Simulation summary

Formula; Symmetry; Case; Method; Remark; Density of states within about 0.2 eV of the Fermi level [states/eV per atom]; Spin polarisation near the Fermi level [%]; Largest spin moment on one atom [μB]; Energy relative to the unstrained cell [meV/atom]; Uniaxial stress, positive in tension [GPa]
Fe₅Ni; No. 123; uniaxial strain ε = -1.5% along [001]; HISS; not the ground state; 0.345; -35.82; 3.228; 1.489; -2.671